monoclinic ZrO₂ in P2₁/c, No. 14, complex formed by a C-on-O substitution and a Hf-on-Zr substitution (C_O–Hf_Zr), charge +3, spin 1/2, on the O site with 3 Zr at a mean 2.09 Å, about C1 symmetry, nucleus: Zr with 6 O at 2.06 to 2.21 Å and 1 C at 2.33 Å, 2.33 Å from the atom with the most spin / PBEsol on HSE06 geometries / C_Q(⁹¹Zr): 36.7 MHz / atomic spin population (Voronoi partitioning): 0.115 electrons
ZrHfO₄ in Pc, No. 7, complex formed by a C-on-O substitution and a Mg-on-Hf substitution (C_O–Mg_Hf), polar orthorhombic phase, Hf and Zr in alternate (001) planes, charge -1, spin 1/2, on the O site with 2 Hf and 1 Zr at a mean 2.11 Å, about C1 symmetry, nucleus: Zr with 6 O at 2.06 to 2.44 Å and 1 C at 2.31 Å, 2.31 Å from the atom with the most spin / r²SCAN on HSE06 geometries / C_Q(⁹¹Zr): 35.2 MHz / atomic spin population (Voronoi partitioning): 0.041 electrons